Computed values

DFT-HSE06 run on InSbTe2 (R3m) finished: theoretical energy band gap = 0.00 eV
DFT-PBEsol run on marcasite FeS2 (Pnnm), +2.4% uniaxial strain along [010], other dimensions held (remark: doubtful) finished: reciprocal of the direction-averaged inverse hole effective mass = 0.908 m0